DFT results

Compound	Symmetry	Case	Method	Largest on-site spin moment [μ_B]
H2PbNi2As2O10	C2/m	on the lattice of H2PbRu2As2O10	r²SCAN	0.991